Calculated properties

When hexagonal ordered Hf0.5Zr0.5 [#187] is calculated with DFT (LDA), the calculated density is 10.51 g/cm^3, the formation energy with respect to competing phases is 30 meV per atom and the DOS(EF) is 0.88 per eV per atom.
We ran r2SCAN+rVV10 on triclinic Bi7OsSb24S48 [#1] and found that its calculated density is 5.11 g/cm^3, its formation energy with respect to competing phases is 51 meV per atom and its cohesive energy (E_coh) is 3.32 eV per atom.
We ran optB86b-vdW on monoclinic Ba4Cu [#12] and found that its calculated density is 4.32 g/cm^3, its formation energy with respect to competing phases is 32 meV per atom and its DOS(EF) is 1.28 per eV per atom.
We ran B3LYP on cubic Al27P26N [#216] and found that its calculated density is 2.32 g/cm^3 and its formation energy with respect to competing phases is 37 meV per atom.